DFT results

Task: estimate the PBEsol result for HfPdGa (space group P-6m2).
Answer: density of states within about 0.2 eV of the Fermi energy 0.588 states/eV per atom and Fermi velocity averaged over the Fermi surface 4.697 10⁵ m/s

Q: What does PBEsol give for CaSnSe<sub>2</sub> (space group P4/mmm, No. 123)?
A: The bulk modulus K is 54 GPa.

Q: What does PBEsol give for Mg2Zn3Al (space group R-3m) (-1.6% biaxial strain in the (0001) plane)?
A: The min. optical phonon freq. at Γ (imag. as negative) is 76.51 cm-1.

Q: What does r2SCAN+SOC give for LaAg<sub>2</sub>Al<sub>2</sub> (space group I4/mmm, No. 139) ((110) biaxial strain, ε = -1.5%)?
A: The density of states within about 0.2 eV of the Fermi energy is 0.531 states/eV per atom, the strain energy per atom is 3.342 meV per atom and the average in-plane stress (σ<sub>xx</sub> + σ<sub>yy</sub>)/2 (tensile > 0) is -1.711 GPa.

Q: What does r2SCAN give for TiGaSi (space group Cmcm, No. 63)?
A: The formation enthalpy is -0.52 eV/atom.

Task: estimate the HSE06 result for Mg<sub>3</sub>Sc<sub>4</sub>Cu (space group P4/mmm, No. 123) (remark: without LO-TO splitting).
Answer: highest Γ-point phonon frequency 265 cm-1

Q: What does HSE06 give for MgLaCd<sub>2</sub> (space group Fm-3m, No. 225) (remark: doubtful: it includes the strain energy of another functional's geometry)?
A: The formation enthalpy is -0.38 eV/atom.

Task: estimate the MACE-MPA-0 (machine-learned potential) result for Cs<sub>2</sub>Ag<sub>2</sub>HfSeS<sub>3</sub> (space group P1, No. 1).
Answer: shear modulus (VRH average) 12.95 GPa, polycrystalline Young's modulus (Hill) 32.73 GPa, frequency of the highest optical mode at Γ in the computed cell 348.1 cm-1, E<sub>mix</sub> (ref. Cs<sub>2</sub>Ag<sub>2</sub>HfSe<sub>4</sub> and Cs<sub>2</sub>Ag<sub>2</sub>HfS<sub>4</sub>, both C222) 0.213 meV per atom, Poisson's ratio (Hill) 0.264 and polycrystalline longitudinal sound velocity 2.863 km s⁻¹

Q: What does HISS+SOC give for CoAg3Zn4 (space group P4/mmm)?
A: The density of states within about 0.2 eV of the Fermi energy is 0.216 states/eV per atom.

Q: What does HSE06 give for AuPt<sub>2</sub> (space group P-3m1, No. 164)?
A: The calculated electronic band gap is 0.00 eV.

Task: estimate the optB88-vdW result for WPt<sub>4</sub>Al<sub>3</sub> (space group P4/mmm, No. 123).
Answer: density of states within about 0.2 eV of the Fermi energy 0.586 states/eV per atom

In the lab, MgS (rock salt, Fm-3m) shows a static permittivity of 11.
Q: What does PBEsol give for NiAs-type MgS (space group P63/mmc)?
A: The ε<sub>s</sub> is 13.6.